compound, case, functional, remark, "log₁₀ of the rate of crossing the barrier from the gas, per free site, in s⁻¹, at p = 1 Torr and T = 400 °C", "log₁₀ of the rate of crossing the barrier from the gas, per free site, in s⁻¹, at p = 1 Torr and T = 600 °C", "log₁₀ of the rate of crossing the barrier from the gas, per free site, in s⁻¹, at p = 1 Torr and T = 800 °C", "log₁₀ of the rate of crossing the barrier from the gas, per free site, in s⁻¹, at p = 1 Torr and T = 1000 °C", "log₁₀ of the first-order rate constant for reaction from the adsorbed state, in s⁻¹, at 400 °C", "log₁₀ of the first-order rate constant for reaction from the adsorbed state, in s⁻¹, at 600 °C"
"Br/Si(001)-(2×1), Br-covered everywhere but the reaction site", "reaction SiHCl3(g) → SiHCl2* + Cl* (dissociative adsorption) at the two atoms of one dimer (bare Si and bare Si), 2.36 nm² cell", transition-state theory on rev-vdW-DF2//r2SCAN+rVV10, r2SCAN+rVV10 missed its lab check on barriers, 2.1, 1.9, 1.8, 1.7, 9.7, 10.2